We ran r2SCAN meta-GGA on an O atom (bonded to 1 Ga and 3 Zn; 3.83 Å from the defect) at interstitial H (charge +1; as a hydroxyl; nearest metals Ga at 2.5 Å, Zn at 2.5 Å, Zn at 2.5 Å, Zn at 2.6 Å and Zn at 2.9 Å) in amorphous In-Ga-Zn oxide (In:Ga:Zn = 1:1:4) (remark: not checked against measurements; a learned potential made the glass; without the cell's charged background, about 0.2 eV higher per unit of positive charge; with the core hole its sign may differ) and found that its O 1s binding energy shift in the initial-state approximation, relative to the O mean in the pristine film is 0.31 eV and its initial-state ΔBE(O 1s) vs. the same atom without the defect is 0.08 eV.

We ran r2SCAN meta-GGA on an O atom (bonded to 1 In, 1 Ga and 2 Zn; 3.78 Å from the defect) at interstitial H (charge +1; as a hydroxyl; nearest metals Zn at 2.3 Å, Ga at 2.4 Å, In at 2.5 Å, In at 2.8 Å and Zn at 3.0 Å) in non-crystalline InGaZnO₄ formed by cooling at 3 kelvin per picosecond (remark: such values missed their lab check; a learned potential made the glass; includes a lasting rearrangement of the glass) and found that its ¹⁷O QCC (C_Q) is -2.56 MHz and its electric-field-gradient (EFG) asymmetry η is 0.37.

When Ru on Ga's site in zinc-blende GaP in F-43m (net spin 0 μB at charge +1 and 1 μB at charge 0) is calculated with r2SCAN meta-GGA (remark: from an extrapolated curve; such barriers missed their lab check, and real ones can be far lower), the height of the crossing point above the initial-state minimum in the configuration coordinate diagram, electron capture at q = +1 is 1.34 eV.

When migration of the oxygen interstitial in face-centered cubic platinum (path: the lowest for long-range travel) is calculated with RPBE (remark: the same calculation in PBEsol missed its lab check), the migration volume (positive if pressure raises the barrier) is 1.3 Å³, the rate of change of the diffusion barrier with equibiaxial tensile strain in the (111) plane, lowest value over orientations is -15 meV/%, the biaxial strain sensitivity of the activation energy for migration, (111) plane, tension positive, signed maximum over orientations is -14 meV/%, the lower limit over orientations of the slope of hopping barrier versus tensile strain, uniaxial loading along [100] is -32 meV/% and the (∂Em/∂ε)_max over orientations, uniaxial stress along [100], tension positive is 54 meV/%.

When the gas-phase reaction SbCl2(OEt) → SbCl2 + OEt is calculated with a collision-limit estimate on ωB97M-V//PBE0-D3(BJ) (remark: not checked against measurements), the upper limit of log10 k∞ (k∞ in s⁻¹) at 200 °C is -13.3, the upper limit of log10 k∞ (k∞ in s⁻¹) at 300 °C is -7.5 and the upper limit of log10 k∞ (k∞ in s⁻¹) at 400 °C is -3.5.

When an O atom (in C5MoO5; bonded to C, and to Mo of the surface; O-C 1.18 Å, O-surface Mo 2.46 Å) of reacted Mo(CO)6 (split into C5MoO5 (on Mo and O) and CO (on Mo)) on Mo(110), with half a layer of O in threefold hollows (2×1) (coverage 0.89 per nm²) is calculated with PBEsol ΔSCF on r2SCAN+rVV10 geometries (remark: its lab check passed, but had no case like this; other products may be lower), the Fermi-referenced O 1s XPS binding energy calibrated to a single measured peak is 532.00 eV.

When As_Zn in zincite (zinc oxide) (charge +2, spin 1/2, about C3v symmetry, nucleus: Zn with 4 O at 1.94 to 2.16 Å, 3.35 Å from the atom with the most spin, mean of 3 alike) is calculated with HSE06 hybrid DFT (remark: this charge is never the stable one; the isotropic part lacks core polarization), the ⁶⁷Zn A-tensor principal value closest to zero is 1.78 MHz, the ⁶⁷Zn HFC tensor eigenvalue of intermediate magnitude is 1.97 MHz and the principal component of A(⁶⁷Zn) with the largest absolute value is 2.61 MHz.

We ran DD-PBE0 on r2SCAN+rVV10 geometries on Al-substituted anatase TiO₂ with 2 Al on the Ti sublattice and 1 vacancy on the O sublattice per 8 f.u. (lowest arrangement found, (001) film at 0% biaxial strain, space group P-1) (remark: not checked against measurements; the anatase cell is partly reconstructed) and found that its calculated band gap is 4.48 eV.

When the gas-phase reaction Ir(hfac)3 + H2O → Ir(OH)(hfac)2 + Hhfac (hfac: hexafluoroacetylacetonato) is calculated with ωB97M-V//PBE0-D3(BJ) (remark: not checked against measurements), the reaction enthalpy at 298 K is 188.4 kJ/mol, the G(products) − G(reactants) at 298 K and 1 bar is 165 kJ/mol, the G(products) − G(reactants) at 500 K and 1 bar is 147 kJ/mol and the G(products) − G(reactants) at 700 K and 1 bar is 130 kJ/mol.

We ran r2SCAN+rVV10 with PBEsol's Born charges and ε∞ on rutile-type TiO₂ with 2 substitutional Al on the Ti sublattice and 1 vacancy on the O sublattice per 16-formula-unit cell (lowest arrangement found, (101) film at 0% biaxial strain, space group Fmm2, the ideal rutile cell's axes, single domain at 0 K and fixed strain) (remark: this method missed its lab check; functionals give different space groups; for one orientation of the dopants; the cell is polar, so this may be a frozen ferroelectric's response; undoped rutile TiO2 comes out much too soft) and found that its cross-plane relative permittivity εr from the D–E chord between ±1 MV/cm is 187, its through-thickness polarization induced by a 1 MV/cm field (polarity with the weaker response) is 16.01 μC cm⁻² and its dielectric energy storage density under 1 MV/cm perpendicular to the film for the stiffer field sign is 5.69 J/cm³.

We ran r2SCAN-D4//ωB97X-D3(BJ) on the product complex of the gas-phase reaction Si(CH3)3(OCH3) + HOSiH2OSiH2OH → Si(CH3)3(OSiH2OSiH2OH) + CH3OH (singlet; path: proton relay through the neighboring OH; second reactant: a molecular model of a pair of neighbouring silanols; surface modeled: silica) (remark: not checked against measurements) and found that its ΔH(298 K) relative to separated reactants is -67.1 kJ/mol.

We ran a collision-limit estimate on PBE0-D3(BJ) on the gas-phase reaction Ni(CO)3(CNMe) → Ni(CO)3 + CNMe (CNMe: methyl isocyanide) (remark: not checked against measurements) and found that its upper limit of log10 k∞ (k∞ in s⁻¹) at 200 °C is 3.6, its upper limit of log10 k∞ (k∞ in s⁻¹) at 300 °C is 6.0 and its upper limit of log10 k∞ (k∞ in s⁻¹) at 400 °C is 7.6.

When *CH₃CH₂OH → *CH₃CHOH + *H over Ru(0001) is calculated with RPBE//rev-vdW-DF2, the forward activation barrier from the adsorbed reactant is 0.83 eV and the transition-state energy referenced to the vapour-phase reactant is 0.80 eV.

When the reaction [C2H5O]* + MoO2Cl2 → Cl* + [C2H5O]MoO2Cl at a full inhibitor layer of ethanol (bound by EtOH → C2H5O* + ½ H2; 4.7 per nm²) on bare Cu(111) (1.48 nm² cell) is calculated with r2SCAN+rVV10 (remark: not checked against measurements; a higher saddle may lie on the way), the transition-state energy relative to the separated reactants is -1.32 eV and the reaction barrier from the adsorbed state is 0.71 eV.

When V_O defect in the interface region of HfO₂ on Si(001) (interface no. 2, lower (001) face of Si/amorphous HfO₂, 4.2 Å from the interface into the HfO₂, site coordinated by 3 Hf) is calculated with TASK (remark: one site in one model; a metastable level in HSE06; the same calculation in HSE06 missed its lab check), the (+1/0) charge transition level above the Si VBM is 0.86 eV.

We ran ωB97M-V//r2SCAN+rVV10 on WF₆ on amorphous SiO₂ carrying OSiMe3 and OH at 2.1 and 2.1 per nm², respectively (adsorbed as the whole molecule, 0.69 per square nanometre) (remark: not checked against measurements; distant slab atoms move, so it may depend on the cell's size; one small patch, and a learned potential made the glass; the surface is metastable, as it has a lower form) and found that its ΔE_ads (negative means binding) is -0.64 eV.

We ran rev-vdW-DF2 on C-H bond scission in adsorbed CH to give C* + H* on Hf/N-terminated HfN(100) (remark: the program warned about an electronic state) and found that its C-H bond length in the transition state (breaking bond) is 1.86 Å, its imaginary frequency of the transition state (magnitude, rigid slab) is 905 1/cm, its net Bader charge of the adsorbate at the transition state is -0.72 e and its ΔZPE‡ (forward) is -0.17 eV.

When SiCl₃N(C(CH₃)(NCH₃))(CH₃)(a) fragmentation to SiCl₂N(C(CH₃)(NCH₃))(CH₃)(a) + Cl(a) on (111)-oriented NiSi₂ with a terminating layer of Si is calculated with rev-vdW-DF2 (remark: this method missed its lab check; a lower, chelated state may have been missed; the saddle is mainly another motion than the bond's breaking), the forward activation barrier from the adsorbed reactant is 0.29 eV.

We ran transition-state theory on HSE06-D3(BJ)//r2SCAN+rVV10 on the reaction Ge (adatom) + In (top layer) → Ge (top layer) + In (adatom) (an adatom's exchange into the top layer) on clean InN(11-20) (1.40 nm² cell) (remark: not checked against measurements) and found that its log10 k (k in s⁻¹) at 400 °C is 7.0, its log10 k (k in s⁻¹) at 550 °C is 8.0 and its log10 k (k in s⁻¹) at 700 °C is 8.8.

We ran r2SCAN+rVV10 on the etch step (*Si)(*SiH)2SiCl + HCl(g) → (*Si)(*SiH)SiCl2 + *SiH2 (HCl breaking the Si-Si chain bond) on Si(110) with a monolayer of H (one on each outermost Si atom) (1.25 nm² surface cell) and found that its Si-Cl distance at the transition state (a bond that the reaction forms) is 2.69 Å, its Si-H distance at the transition state (a bond that the reaction forms) is 1.63 Å, its chlorine–hydrogen separation in the transition state for the bond that breaks is 2.01 Å, its scissile Si–Si bond length in the transition-state geometry is 2.82 Å and its lower bound on the imaginary frequency of the transition state is 351 1/cm.

We ran r2SCAN meta-GGA on Pt_Hf in HZO (HfZrO₄) in Pc (net magnetization 1 μB (q = -3), 0 μB (q = -4)) (remark: it has rearranged away from the named sites; one charge is never the lowest (negative U)) and found that its mass-weighted displacement ΔQ between charge states -3 and -4 is 13.15 amu^½ Å and its maximum atomic displacement between charge states -3 and -4 is 0.85 Å.

When the etch step *NH + HBr(g) → Br (on 1 Si) + *NH-H (HBr splitting its H-Br bond; once the site has reacted with 1 HBr) on β-Si₃N₄(10-10) (clean surface) (1.32 nm² surface cell) is calculated with rev-vdW-DF2//r2SCAN+rVV10 (remark: not checked against measurements; other bonds change too), the E_rxn (product minus isolated reactants) is -3.87 eV.

When an O atom (neighbours Zn at 1.82 Å (which has 4 O), Zn at 1.89 Å (4 O), Zn at 1.91 Å (4 O); 2.63 Å from the defect) at an O vacancy (charge +2; the missing O was bonded to 1 Ga and 2 Zn; nearest metals Zn at 1.9 Å, Ga at 2.4 Å, Zn at 2.5 Å, Ga at 2.8 Å and Zn at 3.6 Å) in amorphous In-Ga-Zn oxide (In:Ga:Zn = 1:3:6) is calculated with HSE06 ΔSCF on r2SCAN geometries (remark: not checked against measurements; a learned potential made the glass; without the cell's charged background, about 0.2 eV higher per unit of positive charge), the EB(O 1s) − ⟨EB(O 1s, defect-free film)⟩ is -0.92 eV.

We ran ωB97M-V/C-PCM//B3LYP-D4 on the aqueous reaction HF + H10O7Si5 (SMILES O[Si]1(O)O[SiH2]O[SiH2]O[SiH2]O[SiH2]O1) → SiF(OH)2(OSiH2OSiH2OSiH2OSiH2OH) (1 M undissociated species in pure water, implicit solvent only) (remark: checked against only a few measurements) and found that its change in Gibbs energy on reaction at 25 °C is -8.6 kJ/mol.

When the gas-phase ion-pair formation e⁻ + SiHMe3 → SiHMe2⁺ + CH3⁻ + e⁻ is calculated with ωB97M-V//ωB97X-D3(BJ) (remark: not checked against measurements), the Eth (thermochemical, 0 K) is 10.47 eV.

We ran LAK + defect scattering theory on O substituting for Au in an off-center position in AuAl in P2₁/m (the 2e Au site whose nearest neighbor is Al at 2.61 Å, cell with β = 92°) (remark: not checked against measurements) and found that its Δρ0,avg/c in the dilute limit is 18.2 μΩ cm per at.%.

We ran HSE06 on r2SCAN geometries on SiGe (F-43m) at 6.25% P occupancy of the Si site (1.5×10²¹ P atoms per cm³) (periodically doped ordered alloy, neutral impurities, r2SCAN cell parameters from before doping, excluding SOC) (remark: not checked against measurements; the sampled k-points may miss some valleys) and found that its Fermi level referenced to the CBM in the charged, jellium-compensated undoped cell with as many conduction electrons is 0.376 eV.

We ran ωB97M-V/SMD//B3LYP-D4 on the second transition state in the aqueous cleavage of the B-O bond of B(OH)2-OSi(OH)3 (a cluster model of borosilicate glass) by water (helped by HF) (3 further explicit waters, etchant at 1 mol/L, associative path; at this point: B-O breaks and 3 H transfers) and found that its Wiberg bond order between the central B and the leaving O is 0.53, its IAO net charge q(B) of the central atom is 0.90 e and its IAO partial charge of the leaving oxygen atom is -0.82 e.

We ran r2SCAN meta-GGA on an O atom (bonded to 2 In and 2 Ga; 3.79 Å from the defect) at interstitial H (charge -1; as a hydroxyl; nearest metals Ga at 2.5 Å, Ga at 2.5 Å, In at 2.5 Å, In at 2.6 Å and In at 2.7 Å) in amorphous In-Ga-O with In:Ga = 3:1 (remark: not checked against measurements; a learned potential made the glass; metals trap two of the electrons, and in HSE06 such forms are almost never as stable as charge +1; without the cell's charged background, about 0.2 eV higher per unit of positive charge; with the core hole its sign may differ) and found that its O 1s binding energy shift in the initial-state approximation, relative to the O mean in the pristine film is 0.83 eV and its initial-state ΔBE(O 1s) vs. the same atom without the defect is 0.11 eV.

When cleavage of the MnCl(CO)₃–CO bond in gas-phase MnCl(CO)₄ is calculated with r2SCAN-D4//ωB97X-D3(BJ) (remark: not checked against measurements), the bond dissociation energy at 0 K is 1.11 eV.

We ran DFT (PBEsol) on monoclinic HfO₂ (P21/c) alloyed with In and Ta at 6.25% and 6.25% of the metal sites, respectively (zero stress, one Hf₂₈In₂Ta₂O₆₄ special quasirandom structure (SQS)) (remark: not checked against measurements) and found that its mean high-frequency relative permittivity is 5.01.

When O atom loss from gaseous HNO₃ to form HONO (parent molecule: nitric acid) is calculated with CCSD(T)//ωB97X-D3(BJ) (remark: not checked against measurements), the bond dissociation energy at 0 K is 3.04 eV.